First-principles data

C12H4I4O2S4 in P-1 by r2SCAN+rVV10 => longest H–neighbour distance in the first coordination sphere 1.082 Å
KTlZn2As2 in P-3m1 by vdW-DF-cx => theoretical minimum direct band gap 0.326 eV
SrBi2S4 in R-3m by r2SCAN+D4 (remark: doubtful: it includes the strain energy of another functional's geometry) => E_f -1.0 eV per atom
C12H10Br2ZnN2O4 in P-1 by vdW-DF3-opt1 => electron band mass 2.28 mₑ
La4IrRh3Au2 in Cm, uniaxial [100] strain of +1.5% by DFT (r2SCAN) => lattice constant a 8.127 Å, b 7.834 Å, c lattice constant 7.610 Å, density ρ 10.32 g/cm3, mean NN distance 2.788 Å, shortest La–neighbor distance in the first coordination shell 2.891 Å
Ga2B4As3Sb3 in P3m1 by GW (G0W0 from HSE06) => theoretical electronic band gap 1.1 eV
Cu5Au2Al in I4/mmm, cell parameters taken from Cu5Zn2Al by DFT-PBEsol => bulk modulus K 241 GPa
In3Al2Sb3As2 in Cm, pressure: 1.5 GPa by DFT (r2SCAN) => theoretical electronic band gap 0.6 eV